* CuPtCoRu (space group P4mm, tetragonal): SevenNet-0 (machine-learned potential) energy of formation 0.06 eV per atom